Formula; Symmetry; System; Method; Remark; Residual resistivity of one spin channel alone (spin parallel to the starting moments) [μΩ cm]; Residual resistivity of one spin channel alone (spin antiparallel to the starting moments) [μΩ cm]
intermetallic OsAl; Pm-3m; site-exchange disorder, LRO parameter S = 0.75 (S = 1 ordered, S = 0 random), ferromagnetic starting moments, static lattice, direction-averaged; LDA + Kubo-Greenwood on PBEsol geometries; "not checked against measurements; spin-orbit coupling, which is left out, would probably raise it; relaxed without spin"; 280; 290